cubic Ir3Fe (space group #221) by DFT-PBEsol (remark: not the ground state) => atomic volume 13.4 Å³ per atom
rhombohedral AlLuSc2O6 (space group #146) by MACE-MPA-0 (machine-learned potential) => G_VRH 85.51 GPa, Hill-averaged Young's modulus 221.3 GPa, elastic stiffness c11 312.5 GPa, elastic stiffness c12 143.1 GPa, elastic stiffness c13 108.6 GPa, elastic stiffness c33 274.7 GPa
rhombohedral AlGa2In2P5 (space group #160) by DFT-PBEsol => formation enthalpy -0.33 eV/atom
ScGe2NbO8 (space group I-4) by MACE-MPA-0 (machine-learned potential) (remark: without LO-TO splitting) => highest Γ-point phonon frequency 744 1/cm